Calculated properties

| compound | method | energy relative to the starting structure [eV] |
|---|---|---|
| Si: silicon with 3 As added and 2 Si removed, in charge state +2, structure dc3a35 | PBEsol | -0.19 |